Calculated properties

With DFT (LDA), we obtain for a (10-10) film of CdSe (about 11 Å thick, with Te for the outermost Se) an average distance from each atom to its closest neighbor of 2.601 Å, an out-of-plane distance between the outermost atoms of 9.668 Å and a substituent–host NN distance in the slab of 2.650 Å.
Calculations on the (100) surface plane of Nb₂CN (No. 44) (film thickness 7.5 Å) with DFT-PBE yield an average distance from each atom to its closest neighbor of 2.141 Å, a vertical distance between the film's topmost and bottommost nuclei of 5.798 Å and a closest atom–atom distance of 2.019 Å.
Calculations on the (11-20) surface plane of PbSiGe₂ (No. 156) (film thickness 6.3 Å) with DFT-PBE yield an average distance from each atom to its closest neighbor of 2.515 Å, a vertical distance between the film's topmost and bottommost nuclei of 5.370 Å and a closest atom–atom distance of 2.373 Å.
With DFT-PBEsol, we obtain for the (010) surface plane of TaVO₅ (No. 11) (film thickness 3.7 Å) an average distance from each atom to its closest neighbor of 1.760 Å, a vertical distance between the film's topmost and bottommost nuclei of 2.199 Å and a closest atom–atom distance of 1.618 Å.
Calculations on the (100) surface plane of Y₂AlSi₂ (No. 71) (film thickness 8.1 Å) with DFT-PBEsol yield an average distance from each atom to its closest neighbor of 2.652 Å, a vertical distance between the film's topmost and bottommost nuclei of 6.235 Å and a closest atom–atom distance of 2.401 Å.
With DFT-PBEsol, we obtain for the (11-20) surface plane of TaSiC₂ (No. 160) (film thickness 9.6 Å) an average distance from each atom to its closest neighbor of 1.909 Å, a vertical distance between the film's topmost and bottommost nuclei of 8.183 Å and a closest atom–atom distance of 1.809 Å.
With DFT-PBEsol, we obtain for a (001)-oriented film of zirconium carbide (approx. thickness 9 Å, V instead of the outermost Zr) an average distance from each atom to its closest neighbor of 2.062 Å, an out-of-plane distance between the outermost atoms of 6.685 Å and a substituent–host NN distance in the slab of 1.910 Å.
With DFT-PBEsol, we obtain for the (11-20) surface plane of ordered CdS₀.₆Se₀.₄ (No. 160) (film thickness 4.2 Å) an average distance from each atom to its closest neighbor of 2.475 Å, a vertical distance between the film's topmost and bottommost nuclei of 2.739 Å and a closest atom–atom distance of 2.447 Å.
Calculations on the (100) surface plane of Ta₃B₂ (No. 127) (film thickness 9.3 Å) with DFT-PBE yield an average distance from each atom to its closest neighbor of 2.172 Å, a vertical distance between the film's topmost and bottommost nuclei of 8.071 Å and a closest atom–atom distance of 1.789 Å.
With DFT-PBE, we obtain for the (11-20) surface plane of PdAgCuIn (No. 156) (film thickness 9.1 Å) an average distance from each atom to its closest neighbor of 2.602 Å, a vertical distance between the film's topmost and bottommost nuclei of 8.693 Å and a closest atom–atom distance of 2.462 Å.
Calculations on the (11-20) surface plane of hafnium nitride (No. 186) (film thickness 5.2 Å) with DFT-PBEsol yield an average distance from each atom to its closest neighbor of 2.033 Å, a vertical distance between the film's topmost and bottommost nuclei of 3.538 Å and a closest atom–atom distance of 2.022 Å.
With DFT-PBEsol, we obtain for the (001) surface plane of Ni₃Sn₂Sb₂ (No. 12) (film thickness 15.4 Å) an average distance from each atom to its closest neighbor of 2.556 Å, a vertical distance between the film's topmost and bottommost nuclei of 13.46 Å and a closest atom–atom distance of 2.441 Å.
Calculations on the (10-10) surface of PdCrSb2 (P-3m1) (14.1 Å film) with DFT-PBEsol yield an average distance from each atom to its closest neighbor of 2.697 Å, a vertical distance between the film's topmost and bottommost nuclei of 12.79 Å and a closest atom–atom distance of 2.657 Å.
Calculations on the (010) surface plane of magnesium orthosilicate (No. 55) (film thickness 8.8 Å) with DFT-PBEsol yield an average distance from each atom to its closest neighbor of 1.839 Å, a vertical distance between the film's topmost and bottommost nuclei of 7.500 Å and a closest atom–atom distance of 1.718 Å.
With DFT-r2SCAN, we obtain for the (100) surface plane of Hf₆CN₅ (No. 12) (film thickness 13.5 Å) an average distance from each atom to its closest neighbor of 2.208 Å, a vertical distance between the film's topmost and bottommost nuclei of 11.45 Å and a closest atom–atom distance of 2.099 Å.
Calculations on the (110) surface plane of ScTaFe (No. 69) (film thickness 9.0 Å) with DFT-PBEsol (remark: doubtful) yield an average distance from each atom to its closest neighbor of 2.466 Å, a vertical distance between the film's topmost and bottommost nuclei of 8.550 Å and a closest atom–atom distance of 2.398 Å.
With DFT-PBEsol, we obtain for the (010) surface plane of Al₃PAsSb (No. 8) (film thickness 4.1 Å) an average distance from each atom to its closest neighbor of 2.378 Å, a vertical distance between the film's topmost and bottommost nuclei of 3.070 Å and a closest atom–atom distance of 2.296 Å.
With DFT-PBEsol, we obtain for the (010) surface plane of ordered WGe₀.₅Si₁.₅ (No. 38) (film thickness 4.6 Å) an average distance from each atom to its closest neighbor of 2.552 Å, a vertical distance between the film's topmost and bottommost nuclei of 3.100 Å and a closest atom–atom distance of 2.526 Å.
With DFT (LDA), we obtain for the (11-20) surface plane of CdHgSSe (No. 160) (film thickness 4.2 Å) an average distance from each atom to its closest neighbor of 2.462 Å, a vertical distance between the film's topmost and bottommost nuclei of 2.663 Å and a closest atom–atom distance of 2.426 Å.
With DFT-PBE, we obtain for the (11-20) surface plane of FePt₂Ni₄ (No. 166) (film thickness 6.6 Å) an average distance from each atom to its closest neighbor of 2.461 Å, a vertical distance between the film's topmost and bottommost nuclei of 5.432 Å and a closest atom–atom distance of 2.337 Å.
Calculations on the (100) surface plane of ruthenium diboride (No. 59) (film thickness 7.1 Å) with DFT-r2SCAN yield an average distance from each atom to its closest neighbor of 1.883 Å, a vertical distance between the film's topmost and bottommost nuclei of 5.577 Å and a closest atom–atom distance of 1.713 Å.
Calculations on the (0001) surface plane of ilmenite-type cobalt titanate (film thickness 4.6 Å) with DFT-PBEsol yield an average distance from each atom to its closest neighbor of 1.845 Å, a vertical distance between the film's topmost and bottommost nuclei of 2.386 Å and a closest atom–atom distance of 1.821 Å.
Calculations on the (110) surface plane of LaTaN₂F₂ (No. 36) (film thickness 3.7 Å) with DFT-PBE yield an average distance from each atom to its closest neighbor of 2.040 Å, a vertical distance between the film's topmost and bottommost nuclei of 5.276 Å and a closest atom–atom distance of 1.874 Å.
With DFT-PBE, we obtain for a (11-20) film of Sb (about 11 Å thick, with Ge for the outermost Sb) an average distance from each atom to its closest neighbor of 2.708 Å, an out-of-plane distance between the outermost atoms of 7.768 Å and a substituent–host NN distance in the slab of 2.740 Å.
With DFT-PBEsol, we obtain for the (11-20) surface plane of Cu₂GaInO₄ (No. 164) (film thickness 6.3 Å) an average distance from each atom to its closest neighbor of 1.866 Å, a vertical distance between the film's topmost and bottommost nuclei of 5.069 Å and a closest atom–atom distance of 1.822 Å.
With DFT-PBE, we obtain for a (111)-oriented film of silver (approx. thickness 7 Å, Co instead of the outermost Ag) an average distance from each atom to its closest neighbor of 2.714 Å, an out-of-plane distance between the outermost atoms of 4.245 Å and a substituent–host NN distance in the slab of 2.714 Å.
Calculations on the (100) surface of Pb3Sn2SeTe4 (I4mm) (8.9 Å film) with DFT-PBEsol yield an average distance from each atom to its closest neighbor of 2.964 Å, a vertical distance between the film's topmost and bottommost nuclei of 7.785 Å and a closest atom–atom distance of 2.795 Å.
With DFT-PBEsol, we obtain for the (110) surface plane of RuCo₃Ni₂ (No. 47) (film thickness 6.1 Å) an average distance from each atom to its closest neighbor of 2.426 Å, a vertical distance between the film's topmost and bottommost nuclei of 4.056 Å and a closest atom–atom distance of 2.388 Å.
With DFT-PBEsol, we obtain for the (11-20) surface plane of hcp iron (No. 194) (film thickness 4.9 Å) (remark: doubtful) an average distance from each atom to its closest neighbor of 2.273 Å, a vertical distance between the film's topmost and bottommost nuclei of 3.388 Å and a closest atom–atom distance of 2.256 Å.
Calculations on the (11-20) surface plane of A-type yttrium oxide (No. 164) (film thickness 7.3 Å) with DFT-PBE yield an average distance from each atom to its closest neighbor of 2.169 Å, a vertical distance between the film's topmost and bottommost nuclei of 5.755 Å and a closest atom–atom distance of 2.103 Å.
With DFT-PBEsol, we obtain for the (11-20) surface plane of TlGaPAs (No. 156) (film thickness 8.2 Å) an average distance from each atom to its closest neighbor of 2.440 Å, a vertical distance between the film's topmost and bottommost nuclei of 7.170 Å and a closest atom–atom distance of 2.333 Å.
With DFT-PBE, we obtain for the (100) surface plane of Cu₃In₂AlO₆ (No. 12) (film thickness 14.3 Å) an average distance from each atom to its closest neighbor of 1.893 Å, a vertical distance between the film's topmost and bottommost nuclei of 13.64 Å and a closest atom–atom distance of 1.807 Å.